Crystal; Symmetry; Case; Method; Remark; Result
trigonal Zn2InSb2(11-20) surface; P-3m1; 6.5 Å film; r²SCAN; -; specific surface energy 0.47 J/m^2
Fe8Pt; I4/mmm; (100) surface, 4.3 Å film; HISS; -; electron work function 3.65 eV
Ti3CrAl2C2; P3m1; Zr substituting for Ti (site 3 of 3), 1 in 12; SCAN+rVV10; doubtful: it includes the strain energy of another functional's geometry; substitution energy 0.57 eV
tetragonal CdIn2O4 (cadmium indate); I41/amd; cobalt replacing cadmium (Co(Cd)), 1 in 4; PBEsol+DMFT; -; "largest long-lived d-shell local moment in the paramagnetic state 2.904 μ_B; largest instantaneous d-electron local moment 2.922 μ_B"